Calculated properties

Formula	Space group	Case	Functional	Remark	Result
hydroxylated h-La2O3(0001) (10.0 OH nm⁻²)	-	band of the Hf-O stretch of O bonded to Hf and three La (mixed with the La-O stretch of O bonded to Hf and three La; one mode per cell) at the reacting site before the step O-HfCl3* + H2O → O-HfCl2(OH)* + HCl (earlier: HfCl4 binds at O-H and loses Cl as HCl), cell area 1.2 nm²	GGA-PBEsol	not checked against measurements; one of several forms of this termination	surface-normal component of the infrared intensity per cell 58 km/mol
Ru	P63/mmc	randomly placed Cu atoms on Ru sites, 12.0 per 100 lattice sites	r2SCAN on PBEsol geometries	-	approximate percentage of the projected density of states at E_F on Ru atoms 94 %; approximate percentage of the projected density of states at E_F on Cu atoms 6 %
α-cristobalite SiO2(101) with 4.9 single silanols per nm²	-	reaction O-Zr(C5H5)(NMe2)2* + H2O2 → O-Zr(C5H5)(NMe2)(OOH)* + HNMe2 (co-reactant's ligand exchange; following O-H* + ZrCp(NMe2)3 → O-Zr(C5H5)(NMe2)2* + HNMe2; the grafted Zr is bonded to one O of the surface), 1.63 nm² cell	HSE06-D3(BJ)//r2SCAN+rVV10	-	lowest unoccupied orbital energy of the slab on the vacuum scale after the step, once any gaseous product has left -1.23 eV
unsupported 6-cation-layer (100) slab cleaved from ferroelectric o-Hf0.5Zr0.5O2 (Pca21)	-	polar axis c, Hf and Zr in alternate planes, 1×2 cell, bare, doped with 1 N for O and 1 F for O per 51 Å² cell, dopants in the middle layers	r2SCAN+rVV10	not checked against measurements; the doped film is only metastable; the k-mesh can miss a band edge	ionisation energy at the face with the higher vacuum level before doping 7.40 eV; ionization potential, face with the lower vacuum level before doping 7.65 eV; electron affinity at the face with the higher vacuum level before doping 3.42 eV; electron affinity of the surface that had the lower vacuum level before doping 3.66 eV; calculated band gap (counting any surface states) 3.98 eV
Si(100)-(2×1), with one H on each dimer atom	-	reaction Si-H* + NiCp2 → Si-Ni(C5H5)* + CpH (ligand exchange on a hydrogen-ended surface), 1.18 nm² cell	HSE06-D3(BJ)//r2SCAN+rVV10	not checked against measurements; a spin crossing wasn't calculated; its electronic state is in doubt	forward reaction barrier from the adsorbed state 1.20 eV; ΔE_TS with reactants at infinite separation as reference 0.60 eV; back-reaction barrier (largest minimum-to-saddle climb) 0.27 eV
h-BN	P63/mmc	vacancy of B next to interstitial H, at the measured lattice, charge -2	r2SCAN meta-GGA	such values missed their lab check, which had only other elements	initial-state B 1s core-level binding-energy shift relative to the perfect crystal (single atom 2.3 Å from the defect center, lower value of the 2 inequivalent sites at that distance) -2.04 eV; B 1s BE shift vs. defect-free bulk in the initial-state approximation (single atom 2.3 Å from the defect centre, higher-valued of 2 environments at this distance) -1.84 eV; initial-state B 1s core-level binding energy shift relative to the pristine crystal for an atom 2.4 Å from the defect center -2.62 eV; initial-state B 1s core-level binding energy shift relative to the pristine crystal for an atom 2.6 Å from the defect center -2.59 eV; initial-state B 1s core-level binding energy shift relative to the pristine crystal for an atom 2.7 Å from the defect center -1.59 eV; initial-state B 1s core-level binding energy shift relative to the pristine crystal for an atom 2.8 Å from the defect center -1.67 eV
calcium-doped zinc blende ZnS, 16.7 at.% on the cation sublattice	-	relaxed lattice parameters and positions (zero stress), one Zn40Ca8S48 SQS, no configurational averaging	DFT-LDA	not checked against measurements	cell parameter a 5.415 Å
gaseous Ge(CF3)	-	name: (trifluoromethyl)germanium	G0W0@ωB97X-D3(BJ)//ωB97X-D3(BJ)	not checked against measurements	E_B of occupied level 1 (numbered from the HOMO, degenerate levels grouped) 8.3 eV; E_B of occupied level 2 (numbered from the HOMO, degenerate levels grouped) 10.6 eV; E_B of occupied level 3 (numbered from the HOMO, degenerate levels grouped) 10.9 eV; E_B of occupied level 4 (numbered from the HOMO, degenerate levels grouped) 14.9 eV; E_B of occupied level 5 (numbered from the HOMO, degenerate levels grouped) 15.3 eV; E_B of occupied level 6 (numbered from the HOMO, degenerate levels grouped) 15.5 eV
low-density a-InGaZnO4 (ρ = 5.53 g/cm³)	-	Ga atom (bonded to 5 O; 3.79 Å from the defect) at two interstitial H from a split H2 (charge 0; as one H on metal and a hydroxyl; the metals nearest to either H are Zn at 1.6 Å, Ga at 2.4 Å, Zn at 2.5 Å, Ga at 2.6 Å and Zn at 2.7 Å)	HSE06 on r2SCAN geometries	such values missed their lab check; a learned potential made the glass	⁷¹Ga quadrupolar coupling constant C_Q 22.1 MHz
an O vacancy with added 2 H near the interface of HfO2 on Si(001)	-	2.7 Å into the amorphous HfO2 from interface 1, the upper (001) face of Si against HfO2	r2SCAN meta-GGA	one site in one model; this method missed its lab check	O-H bond length, charge state +2 0.968 Å; ν̃_harm(O-H), charge state +2 3688 1/cm; O-H stretch wavenumber with anharmonic correction, charge +2 3488 1/cm; O-D stretch frequency in the harmonic approximation, charge state +2 2685 1/cm; anharmonic O–D stretching-mode wavenumber (q = +2) 2579 1/cm
a 3-atom Zn cluster on Mo(110), with half a layer of O in threefold hollows (2×1)	-	lowest form found, unreacted with the surface	RPBE	the same calculation in r2SCAN+rVV10 missed its lab check	cluster binding energy per atom vs. separated adatoms on the surface (positive = bound) 0.17 eV; adatom detachment energy (one atom, final state an isolated adatom) 0.29 eV; excess energy per atom relative to the bulk metal 0.22 eV; average binding energy per atom of the supported cluster, free-atom reference (positive = bound) 0.52 eV
β-Si3N4(0001) with 6.0 NH2 and 6.0 NH per nm²	-	band of the scissor of NH2 bonded to Si (4 modes per cell) at the reacting site after the step Ru(dmbd)(CO)3 → Ru(dmbd)(CO)2* + CO (dmbd = 2,3-dimethylbutadiene), 1.5 nm² cell	GGA-PBEsol	not checked against measurements; the product may have lower forms	surface-normal component of the infrared intensity per cell 90 km/mol
HCHO adsorbed on Ir(111) precovered with 1.9 (Cp) per nm²	-	1.61 nm² cell	r2SCAN+rVV10//rev-vdW-DF2	the same calculation in rev-vdW-DF2 missed its lab check on clean surfaces; the layer has a lower arrangement that the search missed	E_ads (negative if bound) -1.28 eV
reaction Rh(hfac)(CO)2* → Rh(CF3C(O)CC(CF3)O)(CO)2* + H* on Rh(111) precovered with 5.7 NH per nm²	-	1.57 nm² cell, hfac: hexafluoroacetylacetonate	harmonic transition-state theory on r2SCAN+rVV10//rev-vdW-DF2	the same calculation in rev-vdW-DF2 missed its lab check on clean surfaces' barriers; the barrier may be too high, as the path starts above the reactants' lowest state; the slab's lower magnetic state isn't used; may be too fast, as any rise to the separated fragments isn't counted	log10(k_f/s⁻¹) at 200 °C -5.3; log10(k_f/s⁻¹) at 300 °C -2.2; log10(k_f/s⁻¹) at 400 °C 0.0; log10(s_r) at 300 °C, with s_r the reactive sticking coefficient without blocking by the layer 0.0
an extra Sb atom in amorphous Ta2N	-	relaxed from the largest voids, mean over sites	PBEsol on r2SCAN geometries	not checked against measurements; a learned potential made the glass; an estimate, as the glass settled further at some sites	solution energy referenced to bulk Sb 0.44 eV
zinc-blende ZnSe	F-43m	Au on Zn's site, in its lowest form at each charge	HSE06 hybrid DFT	not checked against measurements	diagonal component of the isotropic elastic dipole tensor, P_11 = P_22 = P_33 (charge state -1, E_F at VBM, positive for lattice expansion) 2.2 eV
MoP	P-6m2	free-standing 0.65 nm thick (11-20) film, 4 atomic layers, with 5.6 Cl atoms/nm² adsorbed in an ordered layer on the top face, 300 K, current along [0001]	PBEsol on rescaled r2SCAN geometries	not checked against measurements; functionals differ widely on its moments; the adsorbed atoms are so close that they probably repel and overlap	ballistic Landauer conductance per width 5.06 G₀/nm; ballistic electrical conductance divided by cross-section area 0.610 ×10¹⁵ S/m²; per-area ballistic conductance ratio (G/A)/(G/A)_bulk 0.804; ratio of electrical conductivity to that of the bulk for a common constant relaxation time 0.358; ballistic conductance relative to the clean film along the same crystal direction 0.898
amorphous HfO2 sandwiched between two Pt(111) electrodes	-	added O atom (bonded to 4 Pt at 2.00 to 2.07 Å; 2.9 Å into the electrode from the electrode's outer plane) at interstitial O (2.9 Å into the electrode from the electrode's outer plane) in a stack	r2SCAN ΔSCF	atoms' shifts narrowly missed their lab check; one small model of the interface; the stack has a lower, rebuilt form; includes a wider rearrangement of the stack	O 1s BE (vs. E_F, calibrated to one measured line) 530.96 eV
SiO2 on Si(110)	-	Si dangling bond (backed by three Si, a centre of the Pb family) with added F (charge 0; 0.1 Å into the Si from the interface; nearest its centre are F at 0.8 Å, Si at 0.8 Å and Si at 2.6 Å) in a stack	PBEsol on HSE06 geometries	atoms' shifts narrowly missed their lab check; one small model of the interface	initial-state Si 2p BE with the defect minus that without it, for one atom 0.8 Å from the defect center 0.83 eV; initial-state Si 2p BE with the defect minus that without it, for one atom 2.6 Å from the defect center -0.04 eV; defect-induced initial-state Si 2p binding-energy shift averaged over 2 atoms 2.7 Å from the defect center -0.01 eV; initial-state O 1s BE with the defect minus that without it, for one atom 2.9 Å from the defect center -0.04 eV; initial-state O 1s BE with the defect minus that without it, for one atom 3.1 Å from the defect center -0.07 eV; initial-state O 1s BE with the defect minus that without it, for one atom 3.2 Å from the defect center -0.10 eV
Pd on Ti's site in amorphous Ti47N33O20	-	mean over sites	r2SCAN meta-GGA	not checked against measurements; a learned potential made the glass	substitutional formation energy referenced to bulk Pd and bulk Ti 3.44 eV
bare Co(0001)	-	surface Co atom (bonded to 9 Co, and to Br and Hf of the adsorbate; 0.1 Å above the adsorbate-free surface's top heavy atom; one of 2 alike) beside intact adsorbed HfBr4, coverage 1.19 per nm²	PBEsol ΔSCF on r2SCAN+rVV10 geometries	its lab check passed, but had no case like this; about the mean of a spin-split line	Co 2p3/2 BE shift from the substrate signal -0.17 eV
reaction of WO(OH)F3 with H2O to form WO(OH)2F2 and HF in the gas phase	-	-	ωB97M-V//ωB97X-D3(BJ)	this method missed its lab check on transition metals' reaction enthalpies	heat of reaction ΔH at 298 K 26.8 kJ/mol; reaction free energy ΔG at 100 °C and 1 bar 31.2 kJ/mol; reaction free energy ΔG at 200 °C and 1 bar 32.2 kJ/mol; reaction free energy ΔG at 300 °C and 1 bar 33.1 kJ/mol; reaction free energy ΔG at 400 °C and 1 bar 33.8 kJ/mol
hydroxylated rutile SnO2(110) with terminal OH at 4.7 nm⁻² and bridging OH at 4.7 nm⁻²	-	reaction O-H* + InMe2(dmp) → O-InMe(dmp)* + CH4 (first ligand exchange; dmp = 3-dimethylaminopropyl), 1.29 nm² surface cell	r2SCAN+rVV10	other bonds change too; sensitive to the slab's thickness	transition-state Bader charge of the reacting H atom 0.50 e; transition-state Bader charge of the reacting In atom 1.38 e; transition-state Bader charge of the reacting C atom -0.48 e
product complex of the gas-phase ligand exchange Ru(acac)2(CO)2 + AlCl3 → Ru(acac)Cl(CO)2 + Al(acac)Cl2	-	singlet; acac: acetylacetonate	r2SCAN-D4//ωB97X-D3(BJ)	not checked against measurements	enthalpy at 298 K with respect to the infinitely separated reactants -182.4 kJ/mol
amorphous In-Ga-Zn-O (In:Ga:Zn = 1:4:1)	-	O atom (bonded to 3 Ga and 1 Zn; 3.09 Å from the defect) at an O vacancy holding one H (charge +1; as H on metal; the missing O was bonded to 2 Ga; nearest metals Ga at 1.8 Å, Ga at 2.4 Å, Zn at 2.7 Å, Ga at 2.9 Å and Zn at 3.0 Å)	HSE06 on r2SCAN geometries	such values missed their lab check; a learned potential made the glass; the sign means little, as η is near 1	¹⁷O C_Q 1.14 MHz
TaIr3	Pm-3m	cleavage on the (111) plane, L1₂ structure, cleaved between planes 2.25 Å apart, both faces terminated by mixed Ir–Ta layers	r2SCAN meta-GGA	not checked against measurements	relaxed work of separation W_sep in the 1×1 surface cell (both surfaces combined) 5.86 J m-2; sum of the unrelaxed surface energies of the two cleavage faces (γ_1 + γ_2) 6.12 J m-2; maximum traction under rigid separation 44.9 GPa; opening displacement at peak traction 0.51 Å; unrelaxed cleavage energy per broken bond 0.84 eV
Pd(111)/w-Zn0.67Mg0.33O(0001)/Pd(111) capacitor in short circuit	-	single-domain ordered-alloy slab with 8 cation planes, minority cations forming zigzag chains, fcc palladium strained to fit the slab, atomically abrupt interfaces	LDA on r2SCAN+rVV10 geometries	not checked against measurements; sensitive to spin	electric field in the film perpendicular to the interfaces (positive in the polarisation direction) 1.1 MV/cm
monoclinic ZrO2	P21/c	interstitial Zr, net spin 0 μB at charge 0 and 1 μB at charge -1, in a metastable form at charge 0	DD-r2SCAN + one-dimensional multiphonon theory with HSE06 coupling	a lower electronic state was found; the carrier changes its orbital on the way; one vibration describes it poorly; from an extrapolated curve; near or past the s-wave limit, so it only shows fast capture; such values missed their lab check badly, and real capture can be far faster	electron capture cross-section σ_n at 300 K via direct multiphonon emission, defect charge q = 0 before capture 7e-15 cm²
Ga dangling bond (backed by three N) with added NH2 near the interface of Al2O3 on Al0.25Ga0.75N(0001)	-	0.8 Å deep in Al0.25Ga0.75N, interface 1, Ga-face (0001) Al0.25Ga0.75N/Al2O3	HSE06 hybrid DFT	one site in one model; its depth differs with its charge; this method missed its lab check	a_iso (14N, atom with the most spin, q = +1) 52.4 MHz
gas-phase ion-pair formation e⁻ + Ga(NH2)(NHtBu)2 → Ga(NH2)(NHtBu)⁻ + NHtBu⁺ (rearranged) + e⁻	-	-	B2GP-PLYP-D3(BJ)//ωB97X-D3(BJ)	not checked against measurements	thermochemical threshold at 0 K 7.03 eV
amorphous In-Ga-Zn-O (In:Ga:Zn = 1:3:2)	-	O atom (bonded to 1 In and 2 Ga; 2.84 Å from the defect) at an O vacancy holding one H (charge +1; as H on metal; the missing O was bonded to 2 Ga and 2 Zn; nearest metals Zn at 1.7 Å, Ga at 1.9 Å, Ga at 2.3 Å, Zn at 2.4 Å and Ga at 3.4 Å)	HSE06 on r2SCAN geometries	such values missed their lab check; a learned potential made the glass	¹⁷O C_Q 5.32 MHz
Mn6 cluster adsorbed on clean MgO(100)	-	unreacted adsorbed state	r2SCAN+rVV10	this method missed its lab check	ΔE(upright or heaped − flat-lying) -0.78 eV